- Y2CuPdO6 (space group P21/c): hybrid DFT (HSE06) maximum absolute local magnetic moment on Cu (atomic-sphere integration) 0.74 Bohr magnetons
- TiMo6 (space group R-3m): DFT (r2SCAN) spectral extent of optical hyperbolicity 0.00 eV, average interband dielectric loss factor ε″ over the 800–2500 nm band 50
- Pb2Al2Si2O9 (space group Pbcn): r2SCAN shifted to the HSE06 gap direct absorption onset at α = 1 μm⁻¹ 4.32 eV, computed energy difference ΔE (absorption onset minus band gap) 0.45 eV, direct absorption onset at α = 10 μm⁻¹ 4.82 eV, α_dir(589 nm) 0.00 per μm, limiting efficiency of a 0.5-micrometre-thick solar cell based on the direct absorption spectrum 0.0 %
- Ta6NiRh5 (space group Immm): DFT (r2SCAN) tantalum 5d occupation number per atom 3.9, band center ε_5d − E_F of occupied Ta states -2.65 eV, nickel 3d occupation number per atom 8.8, band center ε_3d − E_F of occupied Ni states -2.14 eV, rhodium 4d occupation number per atom 8.2, band center ε_4d − E_F of occupied Rh states -3.22 eV
- Zn2InSbO6 (space group C2/c), antimony-121 Mössbauer spectra: DFT (r2SCAN) Sb Mössbauer shift δ (w.r.t. InSb) 7.50 mm/s, Sb quadrupole coupling constant 4.23 mm/s, V_zz(Sb) -9.65 ×10²¹ V/m², quadrupole asymmetry parameter for antimony 0.03
- AsPoBr (space group P3m1): r2SCAN+rVV10 ΔH_f -0.23 eV/atom
- K2SrNpS4 (space group P2/m): r2SCAN+rVV10 net magnetic moment μ 0.38 μ_B/atom
- ZrSi (zirconium monosilicide) (space group Pnma): DFT (r2SCAN) CIELAB lightness L* 75, CIE 1976 a* coordinate 2, b* value 4, colour coordinate C* (CIELAB) 4
- ordered PdSn0.5Ge0.5 (space group Pmc21): DFT (r2SCAN) spectral extent of optical hyperbolicity 0.00 eV, average interband dielectric loss factor ε″ over the 800–2500 nm band 35
- 87R-SiC (space group R3m): hybrid DFT (HSE06) computed E_g 2.88 eV [experimental value: SiC (4H, P63mc): band gap = 3.26 eV (300 K)]
- RhAgSn4 (space group I4/mcm): DFT (r2SCAN) CIELAB lightness L* 83, CIE 1976 a* coordinate 2, b* value 0.00, colour coordinate C* (CIELAB) 2
- Sc6CoSb2 (space group P-62m): DFT (r2SCAN) DOS at the Fermi level (SOC included) 0.60 per eV per atom